With DD-RSH-CAM with spin-orbit coupling, we obtain for RbCl (Pm-3m) a computed excess of the least direct gap over the band gap by DD-RSH-CAM of 0.04 eV.
Calculations on MgS2O7 (P21) with DD-RSH-CAM yield a computed excess of the least direct gap over the band gap by DD-RSH-CAM of 0.00 eV.
With DD-RSH-CAM with spin-orbit coupling, we obtain for CsCl-type RbI a computed excess of the least direct gap over the band gap by DD-RSH-CAM of 0.00 eV.
With DD-RSH-CAM, we obtain for tetragonal lithium aluminum phosphide Li3AlP2 (I-42d) a computed excess of the least direct gap over the band gap by DD-RSH-CAM of 0.00 eV.
With DD-RSH-CAM with spin-orbit coupling, we obtain for rhombohedral La3SbTe3 (R3c) a computed excess of the least direct gap over the band gap by DD-RSH-CAM of 0.00 eV.
Calculations on cubic Sb2O3 (Fd-3m) with DD-RSH-CAM with spin-orbit coupling yield a computed excess of the least direct gap over the band gap by DD-RSH-CAM of 0.12 eV.
Calculations on orthorhombic Sr2NH2(NH2) (Imm2) with DD-RSH-CAM with spin-orbit coupling yield a computed excess of the least direct gap over the band gap by DD-RSH-CAM of 0.18 eV.
Calculations on vacancy-ordered double perovskite Cs2TeCl6 with DD-RSH-CAM with spin-orbit coupling yield a computed excess of the least direct gap over the band gap by DD-RSH-CAM of 0.25 eV.